1. Sr2AlSbO5 [Pbcm]: r2SCAN mass per unit volume 5.31 g/cm³, energy relative to competing phases 112 meV per atom, crystal binding energy relative to isolated atoms 5.33 eV/atom
2. Y2Zr5O13 [P1]: r2SCAN heat of formation -3.8 eV/atom
3. BiAg₂IO₆ [R3̄, No. 148]: r²SCAN+rVV10 heat of formation -0.6 eV/atom
4. Cr5Si3 [F222]: r2SCAN largest local moment 2.70 μB, saturation magnetization 0.00 T, absolute DOS spin polarization at EF 0.00 %, E(lowest non-FM order) − E(FM) -144 meV per magnetic atom
5. CoCuBi₂O₆ [P2₁/c, No. 14]: HSE06+D3 net magnetic moment μ 0.0 μB/atom
6. PtRhCo₆ [Fm3̄m, No. 225]: r2SCAN K0 211 GPa
7. RbN [C2/m]: r2SCAN largest local moment 0.13 μB, saturation magnetization 0.00 T, absolute DOS spin polarization at EF 0.00 %, E(lowest non-FM order) − E(FM) -9 meV per magnetic atom
8. TiZr₂N₄ [Cmc2₁, No. 36]: r2SCAN atomic volume 11 Å3/atom
9. Bi₂AlIn [P3, No. 143]: r²SCAN+rVV10 atomic volume 32 Å3/atom
10. MoZrBa₂O₆ [P4/mmm, No. 123], bands: r2scan, kelvin: 600: r²SCAN+DMFT on the frontier bands at 600 K, paramagnetic persistent local magnetic moment along one axis in the paramagnetic state (frontier-band DMFT) 1.9 μB
11. GaAg₃SrSe₄ [P4₂/mmc, No. 131]: r2SCAN mass per unit volume 6.11 g/cm³, energy relative to competing phases 251 meV per atom, crystal binding energy relative to isolated atoms 3.16 eV/atom, D(EF) 0.26 per eV per atom
12. TaMg₂O₄ [P2, No. 3], spin-unpolarized: r2SCAN atomic volume 11 Å3/atom
13. Mn2PdPt [Cmmm], (201) surface: r2SCAN workfunction 4.3 eV
14. Na2HfF6 [P-31m]: r2SCAN K0 49 GPa
15. Pb3TiO4 [P4/ncc]: r²SCAN+U+rVV10 heat of formation -1.7 eV/atom
16. C₅HB₂N₂ [R3̄m, No. 166]: HSE06 theoretical electronic band gap 2.8 eV